| Formula | System | Method | Remark | Result |
|---|---|---|---|---|
| polar orthorhombic (Pca21) Hf0.5Zr0.5O2 with Ti on 6.25% of the cation sites | (111) film at -2% biaxial strain, one quasi-random Hf15Zr15Ti2O64 cell, uniform polarization reversal with oxygen crossing the cation planes, through Pbcm | r2SCAN+rVV10 | - | cell volume per cation at the saddle point 31.91 Å3; calculated band-gap energy (at the transition state) 3.55 eV |
| wurtzite AlN alloyed with Mg and Zr at 4.17% and 4.17% of the cation sites, respectively | zero stress, one Al<sub>44</sub>Mg<sub>2</sub>Zr<sub>2</sub>N<sub>48</sub> SQS supercell, coherent switching path through the planar layered-hexagonal structure | r2SCAN+rVV10 | - | cell volume per cation at the saddle point 20.16 Å3; axial ratio c/a of the saddle-point configuration 1.302; calculated band-gap energy (at the transition state) 3.09 eV |
| wurtzite GaN alloyed with Zn and Si at 8.33% and 8.33% of the cation sites, respectively | zero stress, one Ga<sub>40</sub>Zn<sub>4</sub>Si<sub>4</sub>N<sub>48</sub> SQS supercell, coherent switching path through the planar layered-hexagonal structure | r2SCAN+rVV10 | - | cell volume per cation at the saddle point 21.81 Å3; axial ratio c/a of the saddle-point configuration 1.413; calculated band-gap energy (at the transition state) 1.91 eV |
| ZrO<sub>2</sub> (Pca2₁) doped with Ce at 12.5% of the cation sublattice | (111) film, 0% biaxial strain, one Zr<sub>28</sub>Ce<sub>4</sub>O<sub>64</sub> SQS | r2SCAN+rVV10 | - | cell volume divided by the number of cation sites 34.90 Å3; average anion off-centering along the polar direction, relative to the fluorite sites 0.263 angstrom; average in-plane normal stress, (σ<sub>1</sub> + σ<sub>2</sub>)/2, tension positive 0.3 GPa |
| wurtzite AlN alloyed with Mg and Ta at 33.3% and 16.7% of the cation sites, respectively | σ = 0, Al<sub>24</sub>Mg<sub>16</sub>Ta<sub>8</sub>N<sub>48</sub> SQS (one configuration), lowest path found for P reversal of 48 f.u., no constraint on the path | r2SCAN+rVV10 | the saddle is unconfirmed | cell volume per cation at the saddle point 22.60 Å3; axial ratio c/a of the saddle-point configuration 1.397; calculated band-gap energy (at the transition state) 1.84 eV |
| ZrO<sub>2</sub>:Y (Pca2₁, 6.25% cation-site substitution, 1.56% of O sites vacant for charge balance) | Zr<sub>30</sub>Y<sub>2</sub>O<sub>63</sub> SQS (one configuration), (111) film strained biaxially by -2%, collective polarization reversal with role reversal of polar and spacer layers | r2SCAN+rVV10 | - | cell volume per cation at the saddle point 33.68 Å3; calculated band-gap energy (at the transition state) 3.97 eV |
| layered hexagonal GaN doped with 41.7 cat% Sc, held flat | film constrained in plane to the (0001) net of the wurtzite phase, equibiaxial strain -3%, alloy modeled by one Ga<sub>28</sub>Sc<sub>20</sub>N<sub>48</sub> SQS | r2SCAN+rVV10 | - | cell volume divided by the number of cation sites 23.25 Å3; c-to-a ratio 1.589; average in-plane normal stress, (σ<sub>1</sub> + σ<sub>2</sub>)/2, tension positive -33.7 GPa |
| wurtzite GaN with La on 8.33% of the cation sites | (0001) film at +2% biaxial strain, one quasi-random Ga44La4N48 cell, uniform polarization reversal through the layered hexagonal structure | r2SCAN+rVV10 | - | cell volume per cation at the saddle point 23.83 Å3; axial ratio c/a of the saddle-point configuration 1.513; calculated band-gap energy (at the transition state) 1.89 eV |
| HfO<sub>2</sub> (Pca2₁) doped with Si at 6.25% of the cation sublattice | (111) film, +1% biaxial strain, Hf<sub>30</sub>Si<sub>2</sub>O<sub>64</sub> SQS cell, homogeneous polarization switching via the tetragonal phase | r2SCAN+rVV10 | the tetragonal structure is distorted | cell volume per cation at the saddle point 33.31 Å3; calculated band-gap energy (at the transition state) 4.89 eV |
| HfO<sub>2</sub>:Be (Pca2₁, 3.12% cation-site substitution, 1.56% of O sites vacant for charge balance) | (111) film, 0% biaxial strain, one Hf<sub>31</sub>BeO<sub>63</sub> SQS | r2SCAN+rVV10 | - | cell volume divided by the number of cation sites 33.09 Å3; average anion off-centering along the polar direction, relative to the fluorite sites 0.268 angstrom; average in-plane normal stress, (σ<sub>1</sub> + σ<sub>2</sub>)/2, tension positive -0.3 GPa |
| Te-doped tetragonal ZrO<sub>2</sub> (P42/nmc) with 3.12% of the cation sites substituted | cell and ions relaxed to zero stress, single Zr<sub>31</sub>TeO<sub>64</sub> SQS cell | r2SCAN+rVV10 | - | cell volume divided by the number of cation sites 33.80 Å3 |
| P42/nmc-phase ZrO<sub>2</sub> whose cation sites are 3.12% Sr and whose O sites are 1.56% vacant, the vacancies compensating the dopant | polar-phase (111) in-plane lattice, ε<sub>∥</sub> = -3%, this phase in its lowest-energy epitaxial orientation, single quasirandom Zr<sub>31</sub>SrO<sub>63</sub> supercell | r2SCAN+rVV10 | the tetragonal cell is distorted, and is tetragonal only on average | cell volume divided by the number of cation sites 34.43 Å3; average in-plane normal stress, (σ<sub>1</sub> + σ<sub>2</sub>)/2, tension positive -0.9 GPa |
| ZrO<sub>2</sub>:Al (Pca2₁, 6.25% cation-site substitution, 1.56% of O sites vacant for charge balance) | (111) epitaxial film, +1% biaxial strain, alloy modeled by one Zr<sub>30</sub>Al<sub>2</sub>O<sub>63</sub> SQS, polarization reversal of 32 formula units along the lowest path found without constraints | r2SCAN+rVV10 | - | cell volume per cation at the saddle point 34.07 Å3; calculated band-gap energy (at the transition state) 4.02 eV |
| antipolar orthorhombic (Pbca) ZrO2 with Ce on 37.5% of the cation sites | stress-free, one quasi-random Zr20Ce12O64 cell | r2SCAN+rVV10 | the antipolar phase is strongly distorted | cell volume divided by the number of cation sites 36.52 Å3 |
| Hf<sub>0.5</sub>Zr<sub>0.5</sub>O<sub>2</sub>:Mg (Pca2₁, 3.12% cation-site substitution, 1.56% of O sites vacant for charge balance) | (001) epitaxial film, -2% biaxial strain, alloy modeled by one Zr<sub>16</sub>Hf<sub>15</sub>MgO<sub>63</sub> SQS, polarization reversal of 32 formula units along the lowest path found without constraints | r2SCAN+rVV10 | - | cell volume per cation at the saddle point 32.64 Å3; calculated band-gap energy (at the transition state) 4.19 eV |
| wurtzite AlN with Zn on 8.33% of the cation sites and Si on 8.33% of the cation sites | (0001) film at 0% biaxial strain, one quasi-random Al40Zn4Si4N48 cell, uniform polarization reversal through the layered hexagonal structure | r2SCAN+rVV10 | - | cell volume per cation at the saddle point 18.60 Å3; axial ratio c/a of the saddle-point configuration 1.441; calculated band-gap energy (at the transition state) 3.75 eV |
| HfO<sub>2</sub>:Pb (Pca2₁, 9.38% cation-site substitution, 4.69% of O sites vacant for charge balance) | fully relaxed at zero stress, one Hf<sub>29</sub>Pb<sub>3</sub>O<sub>61</sub> special quasirandom structure, uniform switching path that exchanges the polar and spacer layers | r2SCAN+rVV10 | - | cell volume per cation at the saddle point 33.96 Å3; calculated band-gap energy (at the transition state) 3.44 eV |
| w-AlN:Gd with Gd at 8.33% of cation sites | (0001) epitaxial film, +3% biaxial strain, alloy modeled by one Al<sub>44</sub>Gd<sub>4</sub>N<sub>48</sub> SQS, polarization reversal of 48 formula units along the lowest path found without constraints | r2SCAN+rVV10 | 4f levels left out | cell volume per cation at the saddle point 22.88 Å3; axial ratio c/a of the saddle-point configuration 1.520; calculated band-gap energy (at the transition state) 3.46 eV |
| silicon-doped wurtzite Al<sub>0.67</sub>Sc<sub>0.33</sub>N (12.5% of the cation sites) with 4.17% compensating cation vacancies | σ = 0, Al<sub>24</sub>Sc<sub>16</sub>Si<sub>6</sub>N<sub>48</sub> SQS (one configuration), lowest path found for P reversal of 48 f.u., no constraint on the path | r2SCAN+rVV10 | - | cell volume per cation at the saddle point 22.68 Å3; axial ratio c/a of the saddle-point configuration 1.473; calculated band-gap energy (at the transition state) 2.77 eV |
| Hf<sub>0.5</sub>Zr<sub>0.5</sub>O<sub>2</sub>:Gd (Pca2₁, 6.25% cation-site substitution, 1.56% of O sites vacant for charge balance) | (111) film, -3% biaxial strain, one Hf<sub>15</sub>Zr<sub>15</sub>Gd<sub>2</sub>O<sub>63</sub> SQS | r2SCAN+rVV10 | - | cell volume divided by the number of cation sites 32.88 Å3; average anion off-centering along the polar direction, relative to the fluorite sites 0.279 angstrom; average in-plane normal stress, (σ<sub>1</sub> + σ<sub>2</sub>)/2, tension positive -12.4 GPa |
| layered hexagonal Al<sub>0.75</sub>Sc<sub>0.25</sub>N doped with 8.33 cat% Y, held flat | film constrained in plane to the (0001) net of the wurtzite phase, equibiaxial strain +2%, alloy modeled by one Al<sub>32</sub>Sc<sub>12</sub>Y<sub>4</sub>N<sub>48</sub> SQS | r2SCAN+rVV10 | - | cell volume divided by the number of cation sites 21.72 Å3; c-to-a ratio 1.335; average in-plane normal stress, (σ<sub>1</sub> + σ<sub>2</sub>)/2, tension positive -13.3 GPa |
| dysprosium-doped zinc blende GaN, 8.33 at.% on the cation sublattice | cell and ions relaxed to zero stress, single Ga<sub>44</sub>Dy<sub>4</sub>N<sub>48</sub> SQS cell | r2SCAN+rVV10 | - | cell volume divided by the number of cation sites 23.57 Å3 |
| Ga- and Nb-codoped o-HfO<sub>2</sub> (Pca2₁), Ga at 12.5% and Nb at 12.5% of the cation sublattice | cell and ions relaxed to zero stress, single Hf<sub>24</sub>Ga<sub>4</sub>Nb<sub>4</sub>O<sub>64</sub> SQS cell | r2SCAN+rVV10 | - | cell volume divided by the number of cation sites 32.67 Å3; average anion off-centering along the polar direction, relative to the fluorite sites 0.234 angstrom |
| ZrO<sub>2</sub>:Gd (Pca2₁, 6.25% cation-site substitution, 1.56% of O sites vacant for charge balance) | (001) film, +1% biaxial strain, Zr<sub>30</sub>Gd<sub>2</sub>O<sub>63</sub> SQS cell, homogeneous polarization switching via the tetragonal phase | r2SCAN+rVV10 | 4f levels left out | cell volume per cation at the saddle point 34.92 Å3; calculated band-gap energy (at the transition state) 4.18 eV |